DFT results

Compound	System	Functional	Remark	Result
Ir self-diffusion along the Σ3 (112)[1-10] symmetric tilt grain boundary in fcc Ir	-	GGA-PBEsol	the same calculation in r2SCAN missed its lab check	migration barrier of the Ir vacancy (along [1-10]) 1.65 eV; migration barrier of the Ir vacancy (along [11-1]) 1.23 eV; migration barrier of the Ir self-interstitial (along [1-10]) 0.91 eV; migration barrier of the Ir self-interstitial (along [11-1]) 0.91 eV
Ir self-diffusion along the coincidence interface of Ir(111) with TiN(001)	domain-matched at 16:11 surface unit cells, 4.3° twist, TiN carrying strains of 3.6% and 0.3%	RPBE	the same calculation in r2SCAN missed its lab check; an idealized interface	migration barrier of the Ir vacancy (along [-101]) 1.48 eV; migration barrier of the Ir vacancy (along [1-21]) 1.48 eV; migration barrier of the Ir self-interstitial (along [-101]) 1.26 eV; migration barrier of the Ir self-interstitial (along [1-21]) 1.26 eV